First-principles data

Ga3Ge (P6_3/mmc) / DFT-r2SCAN / bare plasma frequency ω_pl 11.08 eV / square root of the mean-square Fermi velocity 14.5 ×10⁵ m/s / ρ_0 × λ 6.04 ×10⁻¹⁶ Ω m² / lowest Drude plasma frequency 10.83 eV / ω_p,max 11.21 eV / ρλ product along the best axis 5.95 ×10⁻¹⁶ Ω m²
Cs2AgCuCl4 (Fddd) / DFT-HSE06 / calculated band gap 3.65 eV